Computed values

the transition state for conversion of W(CH3)6 and HI into W(CH3)5I and CH4 by homogeneous vapor-phase protonolysis (singlet path) was studied in ωB97X-D3(BJ), where its length of the breaking W–C bond equals 2.27 Å, its Mayer bond order of the breaking W–C bond equals 0.92, its length of the breaking H–I bond equals 1.67 Å, its Mayer bond order of the breaking H–I bond equals 0.76, its forming W–I bond length equals 3.31 Å and its Mayer bond order (MBO) of the W–I bond being formed equals 0.37.